First-principles data

According to r2SCAN meta-GGA, an O atom (bonded to 1 In, 1 Ga and 1 Zn; 2.87 Å from the defect) at an O vacancy (charge 0; the missing O was bonded to 2 In, 1 Ga and 1 Zn; nearest metals Ga at 1.4 Å, In at 2.0 Å, Zn at 2.5 Å, In at 2.7 Å and Zn at 3.2 Å) in InGaZnO$_4$ in the amorphous phase (remark: not checked against measurements; a learned potential made the glass; with the core hole its sign may differ) has an O 1s binding energy shift in the initial-state approximation, relative to the O mean in the pristine film of 0.06 eV and an initial-state chemical shift of the O 1s XPS binding energy from the same atom's defect-free value of -0.01 eV. According to r2SCAN meta-GGA, an O atom (bonded to 2 In and 2 Ga; to 1 In and 2 Ga without the defect; 3.54 Å from the defect) at interstitial H (charge -1; as a hydroxyl; nearest metals Ga at 2.3 Å, In at 2.4 Å, Ga at 2.6 Å, Zn at 2.6 Å and In at 2.6 Å) in amorphous In-Ga-Zn oxide (In:Ga:Zn = 1:2:1) (remark: not checked against measurements; a learned potential made the glass; metals trap two of the electrons, and in HSE06 such forms are almost never as stable as charge +1; includes a lasting rearrangement of the glass; without the cell's charged background, about 0.2 eV higher per unit of positive charge; with the core hole its sign may differ) has an O 1s binding energy shift in the initial-state approximation, relative to the O mean in the pristine film of -0.09 eV and an initial-state chemical shift of the O 1s XPS binding energy from the same atom's defect-free value of -0.52 eV.